DFT results

| Compound | Symmetry | Case | Functional | Remark | Surface energy [J/m2] |
|---|---|---|---|---|---|
| Mg4Ni3O8 | I4/mmm | (114) surface | r²SCAN | may be polar | 1.80 |